DFT results

BiLa2Te [I41/amd], neutral bismuth-on-tellurium antisite, 32-atom cell, from the pure elements / rMS-RPBEl (remark: doubtful: it includes the strain energy of another functional's geometry) / E_f 1.0 eV